Computed values

Compound; Symmetry; Case; Method; Remark; Work function [eV]
η-AuSn4; Ccce; (010) surface, 17.6 Å film; HSE06; -; 4.09
hexagonal SnAsSe3; P63mc; free-standing 2D crystal, 3 layers thick; rev-vdW-DF2; -; 5.33
(11-20)-oriented trigonal InSnBi surface; P3m1; 5.1 Å slab; r²SCAN; doubtful; 3.77
Zr2NbSe6; -; iodine at the selenium position (next to 1 Nb and 2 Zr) in a sheet, 1/18 substitution; PBEsol; doubtful; 4.90